Simulation summary

[Pd(NO₃)(OH)(H₂O)₂] in aqueous solution, square planar, singlet, ligand bound by 1 O; ligand, in any protonation state: nitrate; ωB97M-V/SMD//B3LYP-D4 with no outer waters; Wiberg bond index (WBI) for Pd–O(ligand) 0.33; WBO(Pd–OH) 0.56; smallest WBI between Pd and a coordinated water molecule 0.24; max. WBI(Pd–OH2) 0.28